Calculated properties

tetragonal AlAuNb (space group I4mm) by MS2 -> mean atomic volume 16.4 A^3/atom